formula; space group; method; energy given off on taking up solid S by the RPA [eV per S atom]
cubic FeNi₇; Fm3̄m; the RPA on a reaction (on r2SCAN's orbitals); 0.84
tetragonal Fe₃Co₄Si; I4/mmm; the RPA on a reaction (on r2SCAN's orbitals); 0.82
tetragonal Cu₈Ga; I4/mmm; the RPA on a reaction (on r2SCAN's orbitals); 1.21
trigonal HfCu₂P₂; P3̄m1; the RPA on a reaction (on r2SCAN's orbitals); 1.23